Computed values

Task: estimate the r2SCAN+rVV10 result for CH3F adsorbed on Si(100)-(2×1), with one H on each dimer atom (coverage 0.85 per nm², intact).
Answer: deformation energy of the surface 0.00 eV, deformation energy of the adsorbate 0.00 eV, interaction energy of the deformed adsorbate and surface -0.24 eV, nonlocal dispersion term of the adsorption energy -0.14 eV, zero-point energy change on adsorption 0.02 eV and highest harmonic wavenumber of the adsorbate 3122 cm-1